Calculated properties

compound  space group  system  functional  result
Be12BC7  R-3, rhombohedral  (4-3-11) facet  DFT (r2SCAN)  surface formation energy 0.91 J/m2
PtRbCs5Te2  Amm2, orthorhombic  (010) facet, slab: large  the study of adsorption in HSE06+D4 (starting from r2SCAN+rVV10's structures)  HSE06-D4 Ead of H -0.42 eV
In13Ni9Co6Cs2Sb4  R-3m, rhombohedral  -  r2SCAN+rVV10  modulus of rigidity (G) 34 GPa; elastic modulus 84 GPa
Rh2CrGaO6  C2/c, monoclinic  -  hybrid DFT (HSE06)  max. atomic moment 2.44 μB; magnetization 0.00 T; magnetic energy difference ΔE = E_other − EFM (lowest-energy other order) -29 meV per magnetic atom
RaBON  R3c, rhombohedral  -  hybrid DFT (HSE06)  calculated minimum direct band gap 3.53 eV
KLaO4C  P-6m2, hexagonal  -  DFT-PBEsol  mass per unit volume 3.89 g/cm3; decomposition energy (negative if stable) 62 meV per atom
3C-SiC  F-43m  -  the study of doping limits (r2SCAN+rVV10, against HSE06's band edges)  p-type Fermi level limit above Ev -0.62 eV; n-type doping limit (E_CBM − EF) -2.37 eV
W3Sn2O8  R3m, rhombohedral  -  HSEsol  calculated bandgap 2.31 eV